{"formula": "Ti₂Co₂Pd(101)", "sg": "P4/mbm, no. 127", "case": "6.6 Å thick layer", "xc": "HSE", "work function Φ [eV]": 3.67}
{"formula": "Y₅RuCu₄", "case": "(110) surface slab, ~7 Å thick, outermost Cu replaced by Pd", "xc": "DFT-LDA", "work function Φ [eV]": 3.16}
{"formula": "Y₄SeS₂(101̄1)", "sg": "R3̄m, no. 166", "case": "10.0 Å thick layer", "xc": "HSE", "work function Φ [eV]": 3.35}
{"formula": "Ta₂Te₃", "case": "tellurium-site selenium (Se_Te) (site 1 of 3) in a sheet, 1 of 18 replaced", "xc": "GGA-PBEsol", "work function Φ [eV]": 4.31}
{"formula": "Y4InSe3", "sg": "I4/mmm", "case": "(100) surface, 8.7 Å film", "xc": "r²SCAN", "work function Φ [eV]": 3.20}
{"formula": "TaSn₂(010)", "sg": "Fddd, no. 70", "case": "4.9 Å thick layer", "xc": "r2SCAN+SOC", "work function Φ [eV]": 4.21}
{"formula": "Sr₂PdGa₁₀(101)", "sg": "I4/mmm, no. 139", "case": "12.9 Å thick layer", "xc": "SG4", "work function Φ [eV]": 3.85}
{"formula": "Ti₃CrRu₄(110)", "sg": "P4/mmm, no. 123", "case": "6.4 Å thick layer", "xc": "r²SCAN", "work function Φ [eV]": 4.65}